Computed values

hexagonal CoPd (P-6m2), (11-20) surface, thickness t = 5.3 Å | DFT (PBEsol) | γ_surf 2.13 J m⁻²
orthorhombic HfMoSi (Pnma), (100) surface, thickness t = 13.8 Å | DFT (PBEsol) | γ_surf 3.17 J m⁻²
NiCuAl (P3m1), (11-20) surface, 4.0 Å film | DFT (PBE) (remark: doubtful: it includes the strain energy of another functional's geometry) | γ_surf 1.91 J m⁻²
alpha-cristobalite SiO2 (P4_12_12), (001) surface, thickness t = 8.8 Å | DFT (PBEsol) | γ_surf 2.04 J m⁻² [measured: SiO2 (phase not stated): mean surface energy 0.287 J/m²]
monoclinic Co3Se4 (C2/m), (001) surface, thickness t = 10.6 Å | DFT (PBEsol) | γ_surf 1.28 J m⁻²
trigonal NbMoN2 (P3m1), (11-20) surface, thickness t = 7.3 Å | DFT (PBE) | γ_surf 2.47 J m⁻²
4H-Cu (P6_3/mmc), (0001) surface, thickness t = 6.2 Å | LDA (VWN) (remark: doubtful: it includes the strain energy of another functional's geometry) | γ_surf 1.82 J m⁻² [measured: Cu (Fm-3m): mean surface energy 1.65 J/m²]
orthorhombic IrIn2 (Fddd), (010) surface, thickness t = 7.5 Å | DFT (PBEsol) (remark: doubtful: it includes the strain energy of another functional's geometry) | γ_surf 1.26 J m⁻²
alpha-CsCl (Pm-3m), (110) surface, 17.2 Å film | DFT (PBEsol) | γ_surf 0.17 J m⁻²
tetragonal YInN2 (P4/mmm), (110) surface, thickness t = 4.8 Å | PET-OMAD-S (machine-learned potential) | γ_surf 0.90 J m⁻²
hexagonal WN (P6_3mc), (10-10) surface, thickness t = 10.1 Å | PET-MAD-S 1.6 (machine-learned potential) | γ_surf 0.71 J m⁻²
monoclinic Cr2TiS4 (C2/m), (001) surface, thickness t = 15.8 Å | r2SCAN meta-GGA (remark: doubtful: it includes the strain energy of another functional's geometry) | γ_surf 1.25 J m⁻²
tetragonal HfTi2Fe (P4/mmm), (110) surface, thickness t = 6.3 Å | DFT (PBE) (remark: doubtful: it includes the strain energy of another functional's geometry) | γ_surf 1.76 J m⁻²
MnP-type NiSi, (001) surface, thickness t = 11.0 Å | DFT (PBEsol) | γ_surf 2.13 J m⁻²
hexagonal BeTiB (P-6m2), (11-20) surface, thickness t = 8.2 Å | DFT (PBE) | γ_surf 3.31 J m⁻²
tetragonal ordered Sn0.5Si0.5O2 (I-4), (100) surface, thickness t = 8.0 Å | PET-MAD-S 1.6 (machine-learned potential) | γ_surf 0.43 J m⁻²